Simulation summary

## α-Al₂O₃ (R3̄c), Er replacing Al
DFT-HSE06 results
PL FWHM (300 K, electron capture, initial charge +1): 0.88 eV

## h-BN (P63/mmc), Cl on N's site
DFT-HSE06 results
remark: a charge may not be stable
PL FWHM (300 K, electron capture, initial charge +1): 0.80 eV

## tetragonal TiPbO₃ (P4mm), W interstitial defect
DFT-HSE06 results
remark: a lower state may be missing; an unsure finite-size correction; the guest may have taken a host atom's site; this method missed its lab check on levels
full width at half maximum of the emission band at room temperature for hole capture at charge +5: 0.65 eV

## monoclinic HfO₂ (P2₁/c), Na interstitial defect
DFT-HSE06 results
remark: a lower state may be missing; the carriers may be the host's own; this method missed its lab check on levels
full width at half maximum of the emission band at room temperature for hole capture at charge 0: 0.63 eV

## CdI2-type HfS₂, Nb replacing Hf
DD-RSH-CAM results
remark: this method missed its lab check on levels
full width at half maximum of the emission band at room temperature for hole capture at charge 0: 0.34 eV

## Al7BN8 (Cm), Sn on Al's site, an ordered alloy, on the 4b site with 4 N neighbours at a mean 1.90 Å
DFT-HSE06 results
remark: a charge may not be stable; this method missed its lab check on levels
full width at half maximum of the emission band at room temperature for hole capture at charge 0: 0.77 eV

## hexagonal MoTe₂, P interstitial defect
DFT-HSE06 results
remark: a lower state may be missing; not converged with the cell's size; this method missed its lab check on levels
full width at half maximum of the emission band at room temperature for hole capture at charge 0: 0.24 eV

## GaAs, Sb replacing Ga
DD-RSH-CAM results
full width at half maximum of the emission band at room temperature for hole capture at charge +1: 0.29 eV

## greenockite (CdS), Fe interstitial defect
DFT-HSE06 results
remark: a lower state may be missing; this method missed its lab check on levels
full width at half maximum of the emission band at room temperature for hole capture at charge +1: 0.45 eV

## ZnO, vanadium replacing Zn
DD-RSH-CAM results
remark: this method missed its lab check on levels
PL FWHM (300 K, electron capture, initial charge +2): 0.81 eV

## tetragonal rutile SnO₂, Re replacing Sn
DD-RSH-CAM results
full width at half maximum of the emission band at room temperature for hole capture at charge +1: 0.67 eV

## GaP, Ta replacing Ga
DFT-HSE06 results
PL FWHM (300 K, electron capture, initial charge +1): 0.21 eV

## GaSb, Mo replacing Ga
DD-RSH-CAM results
remark: an unsure finite-size correction
full width at half maximum of the emission band at room temperature for hole capture at charge -1: 0.20 eV

## bixbyite Y₂O₃, Ag replacing Y, on the 8a site with 6 O neighbours at a mean 2.28 Å
DFT-HSE06 results
PL FWHM (300 K, electron capture, initial charge -1): 0.70 eV

## ferroelectric NbLiO₃ (R3c), Ce replacing Li
DD-RSH-CAM results
remark: not checked against measurements
full width at half maximum of the emission band at room temperature for hole capture at charge +2: 0.74 eV

## monoclinic Ga₂O₃, Mo replacing Ga, on the 4i site with 4 O neighbours at a mean 1.85 Å
DFT-HSE06 results
PL FWHM (300 K, electron capture, initial charge +3): 0.77 eV

## tetragonal TiBaO₃, Cu replacing Ti
DD-RSH-CAM results
remark: the perfect host is probably unstable at 0 K; this method missed its lab check on levels
PL FWHM (300 K, electron capture, initial charge -1): 0.67 eV

## HfSiO4 (I41/amd), Ru on Hf's site
DFT-HSE06 results
full width at half maximum of the emission band at room temperature for hole capture at charge -2: 0.64 eV

## cubic In₂O₃, N replacing O
DFT-HSE06 results
remark: not checked against measurements
full width at half maximum of the emission band at room temperature for hole capture at charge -1: 0.57 eV

## ZrO2 (P42/nmc), interstitial Na
DFT-HSE06 results
remark: a lower state may be missing; this method missed its lab check on levels
full width at half maximum of the emission band at room temperature for hole capture at charge 0: 0.63 eV

## β-Si₃N₄ (P6₃/m), Zn interstitial defect
DD-RSH-CAM results
remark: a lower state may be missing; this method missed its lab check on levels
PL FWHM (300 K, electron capture, initial charge +2): 0.70 eV

## rutile TiO₂ (P4₂/mnm), F replacing O
DD-RSH-CAM results
remark: this method missed its lab check on levels
full width at half maximum of the emission band at room temperature for hole capture at charge 0: 0.77 eV

## ordered Ga₀.₁₂₅Al₀.₈₇₅N (Cm), La replacing Al, an ordered alloy, on the 2a site with 4 N neighbours at a mean 1.90 Å
DFT-HSE06 results
PL FWHM (300 K, electron capture, initial charge +1): 0.56 eV

## quartz-type GeO₂, Zn replacing Ge
DFT-HSE06 results
PL FWHM (300 K, electron capture, initial charge -1): 0.74 eV

## ordered Hf₀.₅Zr₀.₅O₂ (Cmmm), Ta replacing Zr
DD-RSH-CAM results
remark: this method missed its lab check on levels
full width at half maximum of the emission band at room temperature for hole capture at charge 0: 0.80 eV

## wurtzite AlN (P63mc), Na on Al's site
DFT-HSE06 results
PL FWHM (300 K, electron capture, initial charge -1): 0.62 eV

## B-Ta₂O₅ (C2/c), Gd replacing Ta
DD-RSH-CAM results
PL FWHM (300 K, electron capture, initial charge -1): 0.81 eV

## GaInZnO₄ (R3m), Cd replacing In
DD-RSH-CAM results
remark: may be too shallow; this method missed its lab check on levels
PL FWHM (300 K, electron capture, initial charge 0): 0.64 eV

## 4H-SiC (P63mc), B on C's site, on the 2a site with 4 Si neighbours at a mean 1.89 Å
DFT-HSE06 results
remark: a charge may not be stable; not checked against measurements
PL FWHM (300 K, electron capture, initial charge 0): 0.46 eV

## GeAsSe (Pnna), H replacing Se
DD-RSH-CAM results
remark: a charge may not be stable; this method missed its lab check on levels
PL FWHM (300 K, electron capture, initial charge +1): 0.46 eV

## ordered InAs₀.₂₅P₀.₇₅ (P4̄3m), Ti interstitial defect, an ordered alloy
DFT-HSE06 results
remark: a lower state may be missing; this method missed its lab check on levels
PL FWHM (300 K, electron capture, initial charge +3): 0.22 eV

## zircon (ZrSiO₄), Nb replacing Si
DFT-HSE06 results
remark: this method missed its lab check on levels
full width at half maximum of the emission band at room temperature for hole capture at charge 0: 0.76 eV